First-principles data

r2SCAN meta-GGA gives Mn2FeNiGe2 (space group Amm2) (remark: doubtful) an energy of mixing from MnFeGe and MnNiGe in the P63/mmc structure of 17.08 meV/atom.